Calculated properties

Within PET-MAD-S 1.6 (machine-learned potential), CuPd5AuSn in Amm2 is found to have a Voigt–Reuss–Hill shear modulus of 41.00 GPa, a Young's modulus (Voigt–Reuss–Hill average) of 112.8 GPa, a maximum phonon frequency at Γ (simulation cell) of 202.8 cm⁻¹, a ΔH_mix relative to Cu₆AuSn (P6̄m2) and Pd₆AuSn (P6̄m2) of -32.47 meV/atom, a polycrystalline Poisson's ratio ν (Hill average) of 0.375 and a polycrystalline longitudinal elastic wave velocity v_l of 4.110 km s⁻¹. Within GGA-PBEsol, the (100) Ga₃Co₄Ta surface in I4/mmm, no. 139 (film thickness 10.2 Å) is found to have a net spin moment of 0.04 Bohr magnetons per atom. Within OFR2, Nb5Mo4Al in P4/mmm is found to have a DOS within ~0.2 eV of E_F of 0.561 states/eV per atom. the (110) GaZn₂Ti₃ surface in P4/mmm, no. 123 (film thickness 5.9 Å) was studied in r2SCAN meta-GGA, where its E_surf equals 1.78 J/m2. Within GGA-PBEsol, Ca replacing Sr in Ni₄Sr₃Sb₄ in I4̄2m, no. 121 (1 out of 9) is found to have a DOS within ~0.4 eV of E_F of 0.661 states/eV per atom. Sn₅S₆ in C2/m, no. 12 was studied in r2SCAN+rVV10, where its mean atomic volume equals 25.9 Å^3/atom. Within DD-r2SCANH, Hf₅SSe₉ in P3m1, no. 156 is found to have a computed max. energy gap near E_F of 1.341 eV and a computed occupied-unoccupied gap of 1.341 eV. The (100) surface of Cs2MgCl4 in I4/mmm (12.6 Å film) was studied in LAK (remark: doubtful: it includes the strain energy of another functional's geometry), where its E_surf equals 0.26 J/m2. the (010) Zn₂Ag₂TeO₆ surface in C2/m, no. 12 (film thickness 4.6 Å) was studied in r2SCAN meta-GGA, where its ionisation energy equals 5.42 eV. Within r2SCAN meta-GGA, a neutral Hf vacancy (next to 3 Se and 3 Te) in a sheet of HfSeTe (27-atom cell) is found to have a computed max. energy gap near E_F of 0.658 eV and a computed occupied-unoccupied gap of 0.000 eV. A neutral missing P atom in RuSrP in P4/nmm, no. 129 (supercell of 24 atoms) was studied in r2SCAN+rVV10, where its DOS within ~0.4 eV of E_F equals 0.624 states/eV per atom. the (100) NiCaPN surface in P4/nmm, no. 129 (film thickness 7.2 Å) was studied in HSE06 hybrid DFT (remark: doubtful: it includes the strain energy of another functional's geometry), where its E_surf equals 1.27 J/m2. Within r2SCAN meta-GGA, a slab cut parallel to the (100) plane of PtCo₂Fe (around 7 angstroms thick, outermost iron swapped out for ruthenium) is found to have a net spin moment of 1.67 Bohr magnetons per atom. Sn₈NiCoPd₂ in I4/mmm, no. 139 was studied in DFT-LDA, where its DOS within ~0.4 eV of E_F equals 0.433 states/eV per atom. Within GGA-PBEsol, MgSnFeF6 in C2 is found to have a net spin moment of 0.44 Bohr magnetons per atom. Ag replacing Zr in Co₇Zr₄Ge₆ in Im3̄m, no. 229 (1 out of 8) was studied in vdW-DF-C09 (remark: doubtful: it includes the strain energy of another functional's geometry), where its substitutional energy equals 3.01 eV.